Calculated properties

With HSE, we obtain for a defect pair of a zinc atom occupying a gallium lattice site and a magnesium atom occupying a gallium lattice site in hexagonal GaN (charge 0, spin 1, about Cs symmetry, nucleus: Mg with 4 N at 2.02 to 2.09 Å, part of the defect, 2.09 Å from the atom with the most spin) (remark: probably depends on the cell's size) an e²qQ/h for ²⁵Mg of 8.50 MHz, an asymmetry parameter η of 0.49, a net spin within the atom's Voronoi cell of 0.014 electrons, a s-orbital spin population in the atom's PAW sphere of -0.002 electrons, a PAW-sphere p spin population of the atom of 0.005 electrons and a d-projected spin magnetization within the atom's PAW sphere of 0.004 electrons.
Calculations on the recoil ejection of O from the surface of clean monoclinic ZrO2(-111) surface (kick 50° from the outward normal at a random open azimuth to the O atom, which has 2 O-Zr bonds to the surface and is outermost, 1.33 nm² cell at 0 K) with PBEsol on r2SCAN geometries (remark: not checked against measurements) yield an energy to remove a neutral O atom to infinity without relaxation of 9.85 eV.
With HSE06 on r2SCAN geometries, we obtain for a Ga atom (bonded to 4 O; 3.28 Å from the defect) at an O vacancy holding one H (charge +1; as H on metal; the missing O was bonded to 2 Ga and 1 Zn; nearest metals Ga at 1.7 Å, Zn at 2.2 Å, Ga at 2.2 Å, Zn at 2.8 Å and Ga at 3.2 Å) in amorphous In-Ga-Zn-O (In:Ga:Zn = 2:3:1) (remark: such values missed their lab check; a learned potential made the glass; includes a lasting rearrangement of the glass) a ⁷¹Ga C_Q of 20.4 MHz.
Calculations on the reaction O-H* + GeCl4 + pyridine → O-GeCl3* + pyridine·HCl (first ligand exchange) on α-cristobalite SiO2(101) with 4.9 single silanols per nm² (1.63 nm² cell) with HSE06-D3(BJ)//r2SCAN+rVV10 yield a calculated E_LUMO − E_HOMO of the thin slab before the step (surface states counted) of 7.75 eV, an energy of the slab's highest occupied state with respect to vacuum prior to reaction of -9.19 eV, an energy of the slab's lowest unoccupied state relative to the vacuum level before reaction of -1.44 eV, a calculated E_LUMO − E_HOMO of the thin slab after the step (surface states counted, any volatile product removed) of 6.05 eV, a vacuum-aligned highest occupied eigenvalue of the slab in the final state without any gas-phase product of -8.78 eV and an energy of the slab's lowest unoccupied state relative to the vacuum level after reaction and removal of any gas-phase product of -2.73 eV.
With r²SCAN, we obtain for a Zn atom (bonded to 4 O; 3.42 Å from the defect) at interstitial H (charge -1; as a hydroxyl; nearest metals Zn at 2.4 Å, Zn at 2.5 Å, Ga at 2.6 Å, Zn at 2.7 Å and Ga at 3.2 Å) in amorphous Ga-Zn oxide (Ga:Zn = 1:2) (remark: not checked against measurements; a learned potential made the glass; the structure isn't a minimum in HSE06; metals trap two of the electrons, and in HSE06 such forms are almost never as stable as charge +1; includes a lasting rearrangement of the glass; without the cell's charged background, about 0.2 eV higher per unit of positive charge; with the core hole its sign may differ) an initial-state contribution to the Zn 1s binding energy shift from the average over Zn atoms in the defect-free film of -0.01 eV and an initial-state contribution to the Zn 1s binding energy shift, referenced to the same atom with no defect present of 0.42 eV.
With HSE, we obtain for an As dangling bond (backed by two Ga and one In) with added OH near the interface of Al2O3 on In0.5Ga0.5As(110) (0.6 Å into the In0.5Ga0.5As from interface 1, the upper (110) face of In0.5Ga0.5As against Al2O3) (remark: one site in one model; the defect moves or rebonds away from this site; the site was built around H, so may be tight; a lower structure may be missing; the passivant doesn't stay bonded at the defect; its depth differs with its charge; not checked against measurements) a ΔE_pass vs. O2 and H2 molecules, Fermi level at the In0.5Ga0.5As midgap (exothermic < 0) of -2.95 eV and an energy of passivation by H2O with release of 1/2 H2 (exothermic if negative), Fermi level at mid-gap of In0.5Ga0.5As of -0.33 eV.
Calculations on the reaction Mo(cyclo[CCHCHCHCH])* → Mo* + cyclo[CCHCHCHCH]* on Si-terminated Mo5Si3(110) with optB88-vdW//rev-vdW-DF2 (remark: the same calculation in rev-vdW-DF2 missed its lab check; a much lower path may exist; DFT didn't follow the whole path) yield an intrinsic activation energy of the surface step, from the adsorbed reactant of 2.50 eV.
Calculations on an extra Rh atom in amorphous SrTiO3 (Fermi level at mid-gap) with DD-PBE0 on r2SCAN geometries (remark: not checked against measurements; a learned potential made the glass) yield an equilibrium charge state of 1 e.
With a mean-field microkinetic model on RPBE//rev-vdW-DF2 (worse than guessing on published processes), we obtain for thermally activated ALD of Mo on molybdenum (111) with a MoO2(2,4-pentanedionate)2 half-cycle followed by the H2O half-cycle (doses: 10 Pa for 2 s then 100 Pa for 10 s, with 5 s purges, acac: acetylacetonate) (remark: this model missed its lab check; the precursor already loosens a ligand as it lands; the model has no sink for the precursor's carbon, so any that stays limits growth; a real surface may go on oxidising; saturation is unsure, as dense layers rebuild the surface; no growth of Mo, with solid Mo4O11 favoured; that may be false, as this functional puts deposition too far uphill) a net Mo deposition per ALD cycle at 200 °C of 0.00 atoms/nm².
With rev-vdW-DF2, we obtain for the reaction Ir(MeCp)(cod)* → Ir(MeCp)* + cod* on Ir(211) precovered with 1.1 (MeCp) per nm² (1.82 nm² cell, cod: 1,5-cyclooctadiene) (remark: this method missed its lab check on clean surfaces' barriers; an adsorbate's ring lies on the surface, and has nearly left its metal; DFT didn't follow the whole path) an intrinsic activation energy of the surface step, from the adsorbed reactant of 0.81 eV.
Calculations on a potassium atom occupying an aluminum lattice site in ordered In0.5Al0.5P [P-4m2] with HSE yield a PL FWHM (300 K, electron capture, initial charge -1) of 0.29 eV.
Calculations on the band of the Si-H stretch of SiH bonded to Ge and two Si (one mode per cell) beside the reacting site before the step Si2H6(g) → Si2H5* + H* (at two bonded surface atoms (bare Si and bare Ge)) on otherwise hydrogen-covered silicon (110) face (1.3 nm² cell) with r2SCAN+rVV10 (remark: not checked against measurements) yield an out-of-plane IR intensity per cell of 10 km/mol.
Calculations on TaI* → Ta* + I* on Si-terminated TaSi2(10-12) with 15.7 Si/nm² preadsorbed (1.53 nm² cell) with r2SCAN+rVV10//rev-vdW-DF2 (remark: this method puts whole depositions too far uphill; the surface itself rearranges; the layer rearranges into a lower form than its reference; an adsorbed state may be short-lived; the layer is metastable) yield a reaction energy relative to isolated adsorbed species, without coadsorbate interactions of 0.68 eV.
With r²SCAN, we obtain for a defect pair of a silicon atom occupying a lanthanum lattice site and a germanium atom occupying a lanthanum lattice site in hexagonal La2O3 (charge 0) a QTAIM charge of a single O atom 4.0 Å away from the defect centre of -1.40 e, a QTAIM charge of a single O atom 4.4 Å away from the defect centre of -1.39 e, a QTAIM charge of a single O atom 4.5 Å away from the defect centre of -1.40 e, a QTAIM charge of a single O atom 4.7 Å away from the defect centre of -1.37 e, an avg. Bader charge (2 La sites, 4.8 Å from defect center) of 2.09 e and a QTAIM charge of a single O atom 5.6 Å away from the defect centre of -1.40 e.
With optB88-vdW//rev-vdW-DF2, we obtain for the reaction cyclo[C(CH3)(Si)CHCHCHCH]* → (MeCp)* + Si* on Si-terminated ZrSi2(021) (axes c < a < b) (remark: the same calculation in rev-vdW-DF2 missed its lab check) an intrinsic activation energy of the surface step, from the adsorbed reactant of 0.28 eV.
With HSE, we obtain for interstitial H in amorphous In-W-Zn oxide (In:W:Zn = 3:1:2) (155-atom sample no. 1, Fermi level at the conduction band minimum, against ½H2) (remark: a learned potential made the glass; not checked against measurements; includes a lasting rearrangement of the glass) a formation energy E_f at the most favorable site for OH with two neighboring trapped electrons at charge -1 of -0.45 eV.
Calculations on a defect pair of an interstitial fluorine atom and a silicon-on-carbon antisite defect in 4H-SiC (on the quasi-cubic site of C, net spin 1 μB at charge +2 and 0 μB at charge +1, in a metastable form at charge +1) with DD-r2SCAN (remark: one charge is never the lowest (negative U); such values missed their lab check) yield a PL FWHM (0 K, electron capture, initial charge +2) of 0.50 eV.
Calculations on a Ta atom (bonded to 2 O at 1.97 to 2.10 Å and 4 N at 2.00 to 2.16 Å; bonded to the added N; 0.6 Å outside the electrode's outer plane) at interstitial N (1.6 Å into the amorphous HfO2 from the electrode's outer plane) in a stack of amorphous HfO2 capacitor with TaN(001) electrodes and 4.8 excess O atoms per nm² with r2SCAN ΔSCF (remark: atoms' shifts narrowly missed their lab check; one small model of the interface; the stack has a lower, rebuilt form; includes a wider rearrangement of the stack) yield a Ta 4f binding energy relative to gas-phase TaF5 (solid referenced to the Fermi level, gas to the vacuum level) of -11.19 eV and a Ta 4f XPS chemical shift from the mean line of the electrode interior in the defect-free stack of 0.67 eV.
Calculations on Na on Zn's site next to a vacancy of O in wurtzite ZnO [P63mc] (charge 0, spin 1/2, about Cs symmetry, nucleus: O with 4 Zn at 1.94 to 2.00 Å, 1.94 Å from the atom with the most spin, mean of 2 alike) with r2SCAN on HSE06 geometries (remark: this charge is never the stable one; in a test radical the isotropic part was over 25% off the all-electron value) yield an isotropic ¹⁷O HFCC of -17.0 MHz and an A_dip(¹⁷O) (A∥ = A_iso + 2A_dip) of -3.65 MHz.
Calculations on Cr on Ti's site in rutile TiO2 [P42/mnm] (net spin 1 μB at charge +1 and 2 μB at charge 0) with HSE (remark: depends on the cell's size; such values missed their lab check) yield a PL FWHM (0 K, electron capture, initial charge +1) of 0.50 eV.
With LAK with a full core hole on r2SCAN geometries, we obtain for the mean spectrum of 8 random O atoms in amorphous In-Ga-Zn-O (In:Ga:Zn = 3:2:1) (defect-free, quenched sample 7, 1 eV broadening, energy scale calibrated to ZnO's measured peak) (remark: such values missed their lab check; a learned potential made the glass) an O K-edge absorption onset at a cross section of 0.25 Mb of 531.78 eV, an intensity-weighted mean energy of the O K-edge absorption (528–548 eV) of 538.52 eV, an energy of the 1st of 2 peaks in the oxygen K-edge X-ray absorption spectrum of 533.6 eV and an O K-edge XAS peak position (peak 2 of 2) of 538.0 eV.
With a mean-field microkinetic model on r2SCAN+rVV10//rev-vdW-DF2 (worse than guessing on published processes), we obtain for thermal ALD Rh on Rh(211), pulse sequence [RhCl(CO)2]2 → H2 (doses: 10 Pa for 2 s then 100 Pa for 10 s, with 5 s purges) (remark: this model missed its lab check; every site acts as a step edge in the model; the model has no sink for the precursor's carbon, so any that stays limits growth; the slab's lower magnetic state isn't used; self-limited growth) a net Rh deposition per ALD cycle at 100 °C of 6.3 atoms/nm².
With r²SCAN, we obtain for an In atom (bonded to 5 O; to 6 O without the defect; 2.61 Å from the defect) at an O vacancy holding two H (charge +2; as one H on metal and a hydroxyl; the missing O was bonded to 1 In and 2 Ga; nearest metals Ga at 1.8 Å, Ga at 2.0 Å, In at 2.6 Å, In at 3.3 Å and In at 3.3 Å) in amorphous In-Ga mixed oxide with a molar In-to-Ga ratio of 2:1 (remark: such values missed their lab check, which had only other elements; a learned potential made the glass; includes a lasting rearrangement of the glass) a ¹¹⁵In quadrupole coupling C_Q (eQV_zz/h) of 177 MHz and an electric field gradient asymmetry parameter of 0.86.
With ωB97M-V//ωB97X-D3(BJ), we obtain for gaseous W(CO)4(NMe3)⁻ (anion of: tetracarbonyl(trimethylamine)tungsten) a spin multiplicity of the lowest electronic state of 2.